Calculations on hydrogen at an interstitial site neighboring a silver substitutional on zinc (H_i–Ag_Zn) in zinc(II) oxide (ZnO) (charge +1, spin 1/2, about Cs symmetry, nucleus: Zn with 4 O at 1.94 to 2.01 Å, 3.03 Å from the atom with the most spin, mean of 2 alike) with HSE06 hybrid DFT (remark: sensitive to the k-mesh; the isotropic part lacks core polarization) yield an isotropic ⁶⁷Zn hyperfine coupling a of -6.94 MHz and an axial ⁶⁷Zn hyperfine coupling b (A∥ = a + 2b) of 0.87 MHz. With DD-PBE0 on HSE06 geometries, we obtain for antisite zinc on the gallium sublattice neighboring a tin substitutional on gallium (Zn_Ga–Sn_Ga) in IGZO (InGaZnO4) (P2/m) (Ga and Zn ordered in rows, charge +1, spin 1/2, about C1 symmetry, nucleus: Zn with 4 O at 1.95 to 2.11 Å, part of the defect, 2.11 Å from the atom with the most spin) (remark: the isotropic part lacks core polarization) an isotropic ⁶⁷Zn hyperfine coupling a of -10.7 MHz and an axial ⁶⁷Zn hyperfine coupling b (A∥ = a + 2b) of -0.48 MHz.